Computed values

When cobalt manganese oxide (CoMn2O4) (space group No. 141) is calculated with r2SCAN+U, the CBM effective mass is 1.20 m0.